Within r2SCAN+U+rVV10, RbNaCoI4 (rubidium sodium cobalt iodide) (P21/m, no. 11) is found to have a sizes of spin moments (with spin-orbit coupling, Co) of 2.57 μB.
Within r2SCAN+rVV10, Rb2BiPuS4 (rubidium bismuth plutonium sulfide) (P2/m, no. 10) is found to have a sizes of spin moments (with spin-orbit coupling, Pu) of 4.56 μB.
Cr6US8 (chromium uranium sulfide) (R-3, no. 148) was studied in r2SCAN, where its sizes of spin moments (with spin-orbit coupling, Cr) equals 2.86 μB and its sizes of spin moments (with spin-orbit coupling, U) equals 2.50 μB.
Within r2SCAN+rVV10, Ce1 S6 Sb3 (P21/m, no. 11) is found to have a sizes of spin moments (with spin-orbit coupling, Ce) of 0.96 μB and a net spin moment (with spin-orbit coupling) of 0.98 μB per formula unit.
C10H18AuClCuN4O4 (C2221, no. 20) was studied in r2SCAN+rVV10, where its sizes of spin moments (with spin-orbit coupling, Cu) equals 0.63 μB.
Within r2SCAN, intermetallic Fe2PdPt (Cmmm, no. 65) is found to have a sizes of spin moments (with spin-orbit coupling, Fe) of 3.28 μB, a sizes of spin moments (with spin-orbit coupling, Pd) of 0.38 μB, a sizes of spin moments (with spin-orbit coupling, Pt) of 0.42 μB and a net spin moment (with spin-orbit coupling) of 7.08 μB per formula unit.
Ir1 K1 O6 Te1 (Imma, no. 74) was studied in r2SCAN, where its sizes of spin moments (with spin-orbit coupling, Ir) equals 0.60 μB.
Within r2SCAN, PdPt2F9 (C2) is found to have a sizes of spin moments (with spin-orbit coupling, Pd) of 0.84 μB.
Am1 Li1 O4 Si1 (P21/c, no. 14) was studied in r2SCAN, where its sizes of spin moments (with spin-orbit coupling, Am) equals 5.27 μB.
RbTlNiBr6 (P312) was studied in r2SCAN+U+rVV10, where its sizes of spin moments (with spin-orbit coupling, Ni) equals 1.64 μB and its net spin moment (with spin-orbit coupling) equals 2.00 μB per formula unit.
Within r2SCAN, Cm4VO4Se4 (C2/m, no. 12) is found to have a sizes of spin moments (with spin-orbit coupling, Cm) of 6.16 μB and a sizes of spin moments (with spin-orbit coupling, V) of 0.80 μB.
UTcS3 (Pnma) was studied in r2SCAN, where its sizes of spin moments (with spin-orbit coupling, U) equals 1.77 μB, its sizes of spin moments (with spin-orbit coupling, Tc) equals 0.71 μB and its net spin moment (with spin-orbit coupling) equals 0.90 μB per formula unit.